DFT-r2SCAN run on 2H-WS₂, complex formed by a N substitutional on S and a N substitutional on S, 2H polytype, at the measured lattice, charge 0, Cs symmetry, local vibrational mode: the 5th highest of 8, shared by the defect's N and N finished: harmonic wavenumber shift Δν for double ¹⁵N-for-¹⁴N substitution of the defect's two nitrogen atoms = -18.3 1/cm
DFT-r2SCAN run on 3C-GaP, complex formed by a N substitutional on P and a Mg substitutional on Ga, charge -1, C3v symmetry, local vibrational mode: the 3rd highest of 3, in a phonon gap (remark: its lab check passed, but had no case like this) finished: harmonic isotopic frequency shift on replacing ²⁴Mg with ²⁶Mg at the defect's Mg site = -3.0 1/cm
DFT-r2SCAN run on wurtzite ZnO [P6₃mc], complex formed by a S substitutional on O and a Na substitutional on Zn, charge +3, C1 but nearly Cs symmetry, local vibrational mode: the 2nd highest of 6 found about its light atoms, an asymmetric O-S-O stretch (remark: its lab check passed, but had no case like this; further local modes may be missing) finished: Δω_harm (³²S → ³⁴S, defect S atom) = -7.7 1/cm
DFT-r2SCAN run on cubic CaF₂ [Fm-3m], complex formed by a H interstitial defect and a vacant Ca site, charge -1, C2v symmetry, local vibrational mode: the highest of 4, a bend or wag of H across its bonds to F and F finished: H→D isotope shift of the defect's harmonic vibrational frequency = -396.8 1/cm, harmonic frequency ratio r = ω(H)/ω(D) for deuterium substitution of the defect's hydrogen = 1.387